We ran DFT (r2SCAN) on a pair made of Cu replacing Ga and Si replacing As in GaAs (gallium arsenide) (defect charge of -1) and found that its 3-atom average of the As net atomic charge (Bader) at 2.9 Å from the defect center is -0.60 e, its 2-atom average of the Ga net atomic charge (Bader) at 3.0 Å from the defect center is 0.49 e, its Bader charge of one Ga atom 3.1 Å from the defect center is 0.49 e, its 4-atom average of the Ga net atomic charge (Bader) at 4.2 Å from the defect center is 0.66 e, its Bader charge of one As atom 4.2 Å from the defect center is -0.67 e and its 2-atom average of the Ga net atomic charge (Bader) at 4.8 Å from the defect center is 0.65 e.

We ran DFT (r2SCAN) on a pair made of As replacing Si and interstitial F in 4H-SiC (#186) (4H polytype, charge 0, on the Si site with 4 C at 1.88 to 1.89 Å, atom: As with 4 C at 1.93 to 1.95 Å, part of the defect) and found that its ground-state Bader charge of As is 1.28 e.

We ran DFT (r2SCAN) on Ir on Ga's site in CuAu-I ordered InGaAs2 (P-4m2) (In and Ga in alternate (001) planes (the real alloy is mostly random), charge +2) and found that its 4-atom average of the As net atomic charge (Bader) at 2.4 Å from the defect center is -0.38 e, its 4-atom average of the Ga net atomic charge (Bader) at 4.2 Å from the defect center is 0.66 e and its 8-atom average of the In net atomic charge (Bader) at 4.2 Å from the defect center is 0.69 e.

We ran DFT (r2SCAN) on a pair made of an As monovacancy and interstitial H in AlAs (aluminum arsenide) (charge 0, atom: As with 4 Al at 2.47 to 2.53 Å, 3.8 Å from the defect) (remark: the vacancy's electrons may be shared out unevenly) and found that its ground-state Bader charge of As is -1.95 e and its As Bader charge variation ΔQ with respect to the perfect lattice is 0.04 e.